Calculations on diffusion of the interstitial C along the Σ3 (112)[1-10] symmetric tilt grain boundary in L12 Al3Sc with RPBE (remark: not checked against measurements) yield an E_segr vs the same defect in bulk Al3Sc (<0 = bound) of -0.68 eV.